DFT results

r2SCAN+rVV10 run on orthorhombic C7H9Br4NTi (Aea2, No. 41) finished: second-order elastic constant C44 = 6.1 GPa, second-order elastic constant C55 = 0.3 GPa, second-order elastic constant C66 = 0.5 GPa
r2SCAN+U run on monoclinic Ti4O3F9 (C2, No. 5) finished: average partial charge on titanium by Bader partitioning = 2.42 e, average partial charge on oxygen by Bader partitioning = -1.04 e, average partial charge on fluorine by Bader partitioning = -0.73 e
DFT (r2SCAN) run on orthorhombic MoRuRhIr (Pmmm, No. 47) finished: mean Bader atomic volume of molybdenum = 12.2 Å³, mean Bader atomic volume of ruthenium = 13.9 Å³, mean Bader atomic volume of rhodium = 14.1 Å³, mean Bader atomic volume of iridium = 16.3 Å³
DFT (r2SCAN) run on tetragonal Sc5TiCu4 (P4/mmm, No. 123) finished: average volume per atom = 17.8 A^3/atom
DFT (r2SCAN) run on La8CoIrAu2 (P2/m) finished: density of states at the Fermi level with spin-orbit coupling = 1.07 per eV per atom
DFT (r2SCAN) run on monoclinic Sc2AuSi2 (C2/m, No. 12) finished: second-order elastic constant C46 = 9.7 GPa
DFT (r2SCAN) run on Yb2MgS4 (Fd-3m) finished: number of electrons in occupied 5d states per Yb atom = 1.9, number of electrons in occupied 4f states per Yb atom = 13.2, DOS-weighted average of E − E_VBM over occupied Yb 4f states = -1.55 eV, number of electrons in occupied 3p states per S atom = 4.8, DOS-weighted average of E − E_VBM over occupied S 3p states = -1.74 eV
DFT (r2SCAN) run on tetragonal Ta2Nb5Ga (I4/mmm, No. 139) finished: density of states at the Fermi level with spin-orbit coupling = 1.17 per eV per atom
r2SCAN+rVV10 run on trigonal CsAg3Se2 (P-3m1, No. 164) finished: effective mass of holes in the a–b plane = 0.57 mₑ, c-axis hole mass mh,c = 1.0 mₑ
r2SCAN+rVV10 run on Na3Tl3ZnBr8 (R-3m) finished: number of electrons in occupied 6s states per Tl atom = 1.9, DOS-weighted average of E − E_VBM over occupied Tl 6s states = -3.70 eV, number of electrons in occupied 6p states per Tl atom = 0.8, number of electrons in occupied 3d states per Zn atom = 10, DOS-weighted average of E − E_VBM over occupied Zn 3d states = -6.02 eV, number of electrons in occupied 4p states per Br atom = 5.6
r2SCAN+rVV10 run on triclinic AgPdBr3 (P-1, No. 2) finished: E_f = -0.39 eV/atom
DFT (r2SCAN) run on hexagonal Ba3Cu2Ga4 (P-6m2, No. 187) finished: total magnetic moment per atom = 0.03 μ_B/atom
DFT (r2SCAN) run on Ca6RhAu5 (Immm) finished: intraband plasma frequency = 5.45 eV, square root of the mean-square Fermi velocity = 6.53 ×10⁵ m/s, product of resistivity and mean free path = 11.9 ×10⁻¹⁶ Ω m², minimum plasma energy ħω_p = 5.34 eV, ωp,max = 5.64 eV, figure of merit ρλ along the optimal transport axis = 11.2 ×10⁻¹⁶ Ω m²
DFT (r2SCAN) run on TaNiRuPd (Pmmm) finished: mean Bader atomic volume of tantalum = 12.6 Å³, mean Bader atomic volume of nickel = 11.7 Å³, mean Bader atomic volume of ruthenium = 15.8 Å³, mean Bader atomic volume of palladium = 15.6 Å³
DFT (r2SCAN) run on tetragonal Fe2Sc3B2N3 (I4/mmm, No. 139) finished: magnetic polarization J = 0.31 T, Fermi-level spin polarization = -6 %
DFT (r2SCAN) run on rhombohedral Ba2Sr2Zn3 (R-3m, No. 166) finished: magnetic polarization J = 0.013 T, Fermi-level spin polarization = 3 %
DFT (r2SCAN) run on chalcopyrite ZnSnN2 (I-42d, No. 122) finished: EFG Vzz (N) = -2.88 ×10²¹ V/m², asymmetry parameter of the electric field gradient at N = 0.76, magnitude of e²qQ/h at the N site = 1.42 MHz, frequency of the uppermost N NQR line = 1.34 MHz
r2SCAN+rVV10 shifted to the HSE06 gap run on monoclinic CsBePuS3 (P21/m, No. 11) finished: refractive index n at 25° from [100] (λ = 589 nm) = 2.03, index of refraction at 589 nm for light polarized 45° from the c-axis = 2.28, RI at 589 nm (along b) = 2.47
DFT (r2SCAN) run on hexagonal SmMgPd (P-62m, No. 189) finished: volume-normalized absorption cross section of a small nanosphere in water (400–700 nm) = 24 μm²/μm³, volume-normalized absorption cross section of a small nanosphere in water (700–1350 nm) = 5.8 μm²/μm³
DFT (r2SCAN) run on tetragonal Mn3FeCo4 (P4/mmm, No. 123) finished: mean Bader atomic volume of manganese = 10.6 Å³, mean Bader atomic volume of iron = 10.8 Å³, mean Bader atomic volume of cobalt = 12.3 Å³
r2SCAN+U run on tetragonal MnGaTaO6 (P42nm, No. 102) finished: antiferromagnetic-to-paramagnetic transition temperature = 14 K, magnetic ordering temperature in the mean-field approximation = 19 K, asymptotic Curie temperature = 7.5 K, magnon bandwidth = 5.0 meV, maximum magnon velocity v_max = 0.81 km s⁻¹
DFT (r2SCAN) run on trigonal Ti6ON (P-31c, No. 163) finished: interband imaginary permittivity ε″ at 0.5 eV = 42, interband imaginary permittivity ε″ at 0.75 eV = 47, interband imaginary permittivity ε″ at 1 eV = 33, interband imaginary permittivity ε″ at 1.25 eV = 27, interband imaginary permittivity ε″ at 1.5 eV = 30, interband imaginary permittivity ε″ at 2 eV = 22
r2SCAN+U run on trigonal Cs2AgNpI6 (P-3m1, No. 164) finished: energy separation between the spin-up and spin-down valence band maxima = 0.23 eV, energy of the other spin channel's band edge above the conduction band minimum = 0.30 eV
DFT (r2SCAN) run on triclinic NiCr11S16 (P-1, No. 2) finished: average volume per atom = 16.8 A^3/atom